formula  symmetry  case  theory  remark  result
Ir2Ni2SiGe3  Pm  at 16 GPa  DFT (PBE)  doubtful: the k-mesh, or the interpolation on it, may be too coarse  electronic DOS in a window of about ±0.2 eV centered on the Fermi energy 0.369 states/eV per atom
Lu3Se4Zr  Pm-3m  -  DFT (r2SCAN)  doubtful  electronic DOS in a window of about ±0.2 eV centered on the Fermi energy 0.632 states/eV per atom
GeSiO4  P21  -0.8% uniaxial strain along [001]  PBE0@PBE  -  calculated energy band gap 6.9 eV
AlBi2O6Sc  P4/mmm  -  DFT (PBE)  -  me* 0.17 m_0
B2 AuZn  Pm-3m  -  revPBE  -  electronic DOS in a window of about ±0.2 eV centered on the Fermi energy 0.233 states/eV per atom; Fermi-surface average of vF 15.25 10⁵ m/s
AlIn3N4  Cm  -1.5% biaxial strain in the (010) plane  DFT-LDA  -  calculated energy band gap 0.7 eV
Al5As4P  R3m  -  PBE0  -  calculated energy band gap 2.8 eV
α-O5SV  P4/n  no spin  DFT (PBE)  doubtful: it includes the strain energy of another functional's geometry  relative energy vs. FM start 482.9 meV per V atom
GeN2OSi  Cm  -  DFT (PBEsol)  -  calculated energy band gap 3.6 eV
O6Sn2TiZr  Amm2  +0.75% biaxial strain in the (001) plane  DFT (r2SCAN)  -  strain energy 1.146 meV atom⁻¹; half-trace of the in-plane stress tensor (compression negative) 2.001 GPa
CuHfO6ScTi  R3  -  SevenNet-l3i5 (machine-learned potential)  -  modulus of rigidity (Hill average) 50.39 GPa; VRH-averaged elastic modulus E 134.9 GPa; elastic stiffness constant C11 259.5 GPa; elastic stiffness constant C12 148.2 GPa; elastic stiffness constant C13 84.26 GPa; elastic stiffness constant C33 165.0 GPa
Bi4IO4P  C2/m  -  DFT (PBEsol)  doubtful: the gap is so narrow that the bands may be inverted  direction-averaged hole mass mh (harmonic mean) 0.402 m_0